rhombohedral Fe₈Sc₃Mg (R3m), neutral Mg-on-Sc antisite defect (next to 12 Fe, 1 Mg and 3 Sc), 36-site supercell, all Δμ = 0 relative to the elemental phases
functional: DFT (PBEsol)
formation energy: 1.19 eV

AgCu4Al3 (Pmma), neutral B interstitial, 32-atom cell, from the pure elements
functional: OFR2
remark: doubtful: it includes the strain energy of another functional's geometry
formation energy: 2.45 eV

rhombohedral Ga₃InP₂As₂ (R3m), neutral Ga-on-P antisite defect (site 3 of 4), 48-site supercell, all Δμ = 0 relative to the elemental phases
functional: DFT (PBEsol)
remark: doubtful: it relaxed to a cell whose proportions differ from the given one's by over 8%
formation energy: 2.21 eV

tetragonal CuPd₅As (P4/mmm), neutral Pd-on-Cu antisite defect, 28-site supercell, all Δμ = 0 relative to the elemental phases
functional: PET-OMat-S (machine-learned potential)
formation energy: 0.12 eV

monoclinic Hg₆MgTe₇ (Cm), neutral Hg self-interstitial, 42-site supercell, all Δμ = 0 relative to the elemental phases
functional: r2SCAN meta-GGA
formation energy: 1.33 eV

orthorhombic ordered PbS₀.₇₅Se₀.₂₅ (Cmmm), neutral O in an interstitial position, 32-site supercell, all Δμ = 0 relative to the elemental phases
functional: r2SCAN meta-GGA
formation energy: -0.32 eV

rhombohedral Ni₄Sc₃Y (R3̄m), neutral Sc-on-Ni antisite defect (11-fold site), 32-site supercell, all Δμ = 0 relative to the elemental phases
functional: HSE06 hybrid DFT
remark: doubtful: it includes the strain energy of another functional's geometry
formation energy: 2.26 eV

Sr3Nb2O7 (I4/mmm), neutral O vacancy (site 1 of 3), 24-atom cell, from the pure elements
functional: MACE-MPA-0 (machine-learned potential)
formation energy: 5.73 eV

HfTaS2Se2 (P3m1), neutral S-on-Se antisite (next to 3 Hf), 24-atom cell, from the pure elements
functional: r2SCAN+D3(BJ)
formation energy: -0.59 eV

monoclinic Si₅C₇ (Pm), neutral vacancy on the C sublattice (site 5 of 7), supercell of 24 atoms, under silicon-rich conditions
functional: MACE-MPA-0 (machine-learned potential)
formation energy: 1.12 eV

tetragonal Ga₂CuSc₂ (P4/mbm), neutral Ga-on-Cu antisite defect, 30-site supercell, all Δμ = 0 relative to the elemental phases
functional: HSE06 hybrid DFT
remark: doubtful: it includes the strain energy of another functional's geometry
formation energy: -0.82 eV

monoclinic Ni₃RhGe₄ (Pm), neutral vacancy on the Rh sublattice, 32-site supercell, all Δμ = 0 relative to the elemental phases
functional: MACE-MPA-0 (machine-learned potential)
formation energy: 1.67 eV

orthorhombic CuLaBaS₂Se (Cmcm), neutral vacancy on the Ba sublattice, 36-site supercell, all Δμ = 0 relative to the elemental phases
functional: DFT (PBEsol)
remark: doubtful
formation energy: 6.02 eV

monoclinic Pt₃SSe₂Te₃ (Cm), neutral vacancy on the Se sublattice (site 2 of 2), 27-site supercell, all Δμ = 0 relative to the elemental phases
functional: DFT-LDA
remark: doubtful: it includes the strain energy of another functional's geometry
formation energy: 2.25 eV

orthorhombic ordered Si₀.₅Ge₀.₃₇₅Sn₀.₁₂₅ (Pmm2), neutral vacancy on the Sn sublattice, 32-site supercell, all Δμ = 0 relative to the elemental phases
functional: DFT (PBEsol)
formation energy: 2.71 eV

orthorhombic In₂STe₂ (Fdd2), neutral Ne in an interstitial position, 30-site supercell, all Δμ = 0 relative to the elemental phases
functional: r2SCAN+D3(BJ)
remark: doubtful: it includes the strain energy of another functional's geometry
formation energy: 0.00 eV

Pt3Au (Pmmm), neutral Pt vacancy (next to 4 Au and 8 Pt), 32-atom cell, Pt-rich
functional: DFT (PBEsol)
formation energy: 0.92 eV

CdHgSeTe (P3m1), neutral Cu interstitial, 48-atom cell, from the pure elements
functional: vdW-DF2
remark: doubtful: it includes the strain energy of another functional's geometry
formation energy: 0.92 eV

cubic GaNiFe₂ (F4̄3m), neutral Ga-on-Fe antisite defect (next to 4 Fe and 4 Ni), 32-site supercell, all Δμ = 0 relative to the elemental phases
functional: r2SCAN meta-GGA
remark: doubtful: it includes the strain energy of another functional's geometry
formation energy: 0.19 eV

orthorhombic Zn₂Au₅Mn (Pbam), neutral vacancy on the Au sublattice (site 1 of 3), 32-site supercell, all Δμ = 0 relative to the elemental phases
functional: optPBE-vdW
remark: doubtful: it includes the strain energy of another functional's geometry
formation energy: 0.31 eV

SnGe3Si (P1), neutral Sn-on-Ge antisite (next to 1 Si and 3 Sn), 30-atom cell, from the pure elements
functional: DFT (PBEsol)
formation energy: 0.50 eV

orthorhombic SnPb₃S₄ (Pmm2), neutral Sn self-interstitial, 32-site supercell, all Δμ = 0 relative to the elemental phases
functional: DFT (PBEsol)
formation energy: 2.39 eV

tetragonal Ga₃Pt₄La₂Si (P4̄m2), neutral Si-on-Ga antisite defect (4-fold site), 30-site supercell, all Δμ = 0 relative to the elemental phases
functional: SevenNet-0 (machine-learned potential)
formation energy: -0.33 eV

monoclinic Cu₃Sr (C2/m), neutral N in an interstitial position, supercell of 36 atoms, under strontium-rich conditions
functional: r2SCAN+SOC
remark: doubtful: it includes the strain energy of another functional's geometry
formation energy: -0.48 eV